First-principles data

Within rev-vdW-DF2, atomic H adsorbed on Si-terminated C54-TiSi2(111) precovered with 5.9 I per nm² (cell cross-section 1.36 nm^2) (remark: the surface itself rearranges; the layer has a lower arrangement that the search missed) is found to have a d_min(H–Si), adsorbate H to surface Si of 1.51 angstrom.
Within rev-vdW-DF2, H* on Si-terminated NbSi₂(10-12) with CH₃O* preadsorbed at a coverage of 7.8 nm⁻² (cell cross-section 1.53 nm^2) (remark: the surface itself rearranges) is found to have a d_min(H–Si), adsorbate H to surface Si of 1.74 angstrom and a d_min(H–Nb), adsorbate H to surface Nb of 1.90 angstrom.